compound	symmetry	case	method	result
orthorhombic BaScAgS₂Se(110) slab	Cmcm	3.8 Å film	r2SCAN+rVV10	surface energy 0.76 J/m²
tetragonal CaNb₂Ru₃	P4/mmm	-	PBEsol	density of states within about 0.4 eV of the Fermi level 0.629 states/eV per atom; shear modulus (Hill average) 74.24 GPa; Young's modulus (Hill average) 191.3 GPa; elastic constant C11 306.5 GPa; elastic constant C12 100.8 GPa; elastic constant C13 89.08 GPa
cubic Cs₂KIrBr₆	Fm3̄m	palladium on the iridium site, 1 in 4	PET-OMat-S (machine-learned potential)	substitution energy 0.05 eV
hexagonal Cu₆InGa	P6̄m2	neutral vacant copper site (site 1 of 2), 24-atom cell, from the pure elements	MACE-MPA-0 (machine-learned potential)	defect formation energy 0.57 eV